First-principles data

1. MnCuSrSe3 (010) [P21/m, #11], 3.9 Å film: SevenNet-l3i5 (machine-learned potential) surface energy 0.23 J/m2
2. YLuS3 [Cmcm], (110) surface, 7.1 Å film: PBEsol surface energy 1.02 J/m2
3. CrHf2N3 (001) [I4/mmm, #139], 13.1 Å film: PBEsol surface energy 1.08 J/m2
4. CoPtNi2 [I4/mmm], (100) surface, 5.4 Å film: PET-OMat-S (machine-learned potential) surface energy 2.24 J/m2
5. AlWO4 (110) [C2/m, #12], 4.8 Å film: MACE-MPA-0 (machine-learned potential) (remark: doubtful) surface energy 1.04 J/m2
6. AlAg5 (10-10) [P-62m, #189], 8.6 Å film: r2SCAN-L (remark: doubtful: it includes the strain energy of another functional's geometry) surface energy 0.97 J/m2
7. CoRuCaAs2 (100) [I-4m2, #119], 7.9 Å film: MACE-MPA-0 (machine-learned potential) surface energy 1.15 J/m2
8. In4Zr5Hf (110) [P4/mmm, #123], 8.8 Å film: HSE06 (remark: doubtful: it includes the strain energy of another functional's geometry) surface energy 1.51 J/m2
9. Al3Co (100) [P42/mnm, #136], 9.3 Å film: PET-OMat-S (machine-learned potential) surface energy 1.83 J/m2
10. Pt4Rh3Ru2 (001) [C2/m, #12], 11.6 Å film: mBEEF (remark: doubtful: it includes the strain energy of another functional's geometry) surface energy 1.96 J/m2
11. Zn2SnCs2Te4 (010) [C2/m, #12], 6.7 Å film: HSE06 surface energy 0.26 J/m2
12. GaRuMg (110) [I4mm, #107], 6.7 Å film: HSEsol+SOC (remark: doubtful: it includes the strain energy of another functional's geometry) surface energy 1.76 J/m2
13. Heusler Co2TiGe (110), 6.1 Å film: SevenNet-l3i5 (machine-learned potential) surface energy 1.55 J/m2
14. Ni4MnGe (100) [C2/m, #12], 15.0 Å film: r2SCAN+rVV10 (remark: doubtful: it includes the strain energy of another functional's geometry) surface energy 2.58 J/m2
15. ZnMoNb2 (110) [P4/mmm, #123], 9.2 Å film: optB86b-vdW (remark: doubtful: it includes the strain energy of another functional's geometry) surface energy 2.42 J/m2
16. Ir2S3 (iridium sesquisulfide) [Pbcn, #60], (010) slab, 12.0 Å film: PBEsol surface energy 1.51 J/m2